First-principles data

Task: estimate the r2SCAN-D4/SMD//B3LYP-D4 result for the aqueous-phase hydrolysis of the Si-Ge linkage by water in the Si(GeH3)2F-GeH3 cluster representing SiGe (3 additional explicit water molecules, pure water, associative mechanism) (remark: this method missed its lab check; the change with temperature is unreliable; ωB97M-V's barriers for Ge and SiGe are far above those from measured etch rates).
Answer: log10 of the Eyring rate per bond in s⁻¹ (80 °C, in pure water) -0.2 and log10 of the Eyring rate per bond in s⁻¹ (160 °C, in pure water) 0.7

Q: What does ωB97M-V/C-PCM//B3LYP-D4 give for the aqueous Si(NHSiH3)(OSiH3)(OH)-NHSiH3 + H3PO4 reaction (Si–N cleavage, silicon oxynitride cluster model) (microsolvated by 3 extra waters, 1 mol/L etchant, associative route) (remark: this method missed its lab check; the change with temperature is unreliable; ωB97M-V's Si-N barriers are far below those from measured etch rates)?
A: The log10 of the Eyring rate per bond in s⁻¹ (80 °C, 1 mol/L of etchant) is 4.5 and the log10 of the Eyring rate per bond in s⁻¹ (160 °C, 1 mol/L of etchant) is 3.8.

Q: What does PBE0-D3(BJ)/SMD//B3LYP-D4 give for the H3PO4-assisted Si(NH2)3-NHSi(OH)3 + H2O reaction (aqueous Si–N cleavage, silicon nitride cluster model) (microsolvated by 3 extra waters, 1 mol/L etchant, associative route) (remark: this method missed its lab check; the change with temperature is unreliable; probably overstates the barrier, as another protonated group would leave first; another path, with a much lower barrier, may be taken instead; ωB97M-V's Si-N barriers are far below those from measured etch rates)?
A: The log10 of the Eyring rate per bond in s⁻¹ (80 °C, 1 mol/L of etchant) is 0.6 and the log10 of the Eyring rate per bond in s⁻¹ (160 °C, 1 mol/L of etchant) is 3.1.

Q: What does r2SCAN-D4/SMD//B3LYP-D4 give for the Si–N bond-breaking step in wet etching of silicon nitride by aqueous H3PO4 (SiH-NH at one corner of a Si4(NH)6 cage cluster, H at the others) (3 extra explicit H2O, [etchant] = 1 M, direct route, no adduct) (remark: this method missed its lab check; the change with temperature is unreliable; ωB97M-V's Si-N barriers are far below those from measured etch rates)?
A: The log10 of the Eyring rate per bond in s⁻¹ (80 °C, 1 mol/L of etchant) is 11.8 and the log10 of the Eyring rate per bond in s⁻¹ (160 °C, 1 mol/L of etchant) is 10.0.

Q: What does LC-ωPBE-D3(BJ)/SMD//B3LYP-D4 give for rupture of the silicon–oxygen bond of the low-k organosilicate model compound Si(CH3)(OH)2-OSiH3 by the H2PO4⁻ anion in an aqueous medium (microsolvated by 3 extra waters, 1 mol/L etchant, associative route) (remark: this method missed its lab check; the change with temperature is unreliable)?
A: The log10 of the Eyring rate per bond in s⁻¹ (80 °C, 1 mol/L of etchant) is 1.2 and the log10 of the Eyring rate per bond in s⁻¹ (160 °C, 1 mol/L of etchant) is 1.6.

Q: What does ωB97M-V/C-PCM//B3LYP-D4 give for the aqueous cleavage of the Si-N bond of Si(OPO(OH)2)(OH)2-NHSiH3 (a cluster model of nitride in phosphoric acid) by water (3 additional explicit water molecules, pure water, associative mechanism) (remark: this method missed its lab check; the change with temperature is unreliable; ωB97M-V's Si-N barriers are far below those from measured etch rates)?
A: The log10 of the Eyring rate per bond in s⁻¹ (80 °C, in pure water) is 7.5 and the log10 of the Eyring rate per bond in s⁻¹ (160 °C, in pure water) is 8.0.

Q: What does r2SCAN-D4/SMD//B3LYP-D4 give for the aqueous cleavage of the Si-N bond of Si(OH)3-NH2 (a cluster model of silicon nitride) by water (helped by acetic acid) (microsolvated by 3 extra waters, 1 mol/L etchant, associative route) (remark: this method missed its lab check; the change with temperature is unreliable; ωB97M-V's Si-N barriers are far below those from measured etch rates)?
A: The log10 of the Eyring rate per bond in s⁻¹ (80 °C, 1 mol/L of etchant) is 10.3.

Q: What does r2SCAN-D4/SMD//B3LYP-D4 give for rupture of the silicon–carbon bond of the low-k organosilicate model compound Si(OSiH3)3-CH3 by the NH2O⁻ anion in an aqueous medium (microsolvated by 3 extra waters, 1 mol/L etchant, associative route) (remark: this method missed its lab check; the change with temperature is unreliable; B3LYP-D4 and ωB97M-V disagree, so the saddle may be misplaced)?
A: The log10 of the Eyring rate per bond in s⁻¹ (80 °C, 1 mol/L of etchant) is -5.9.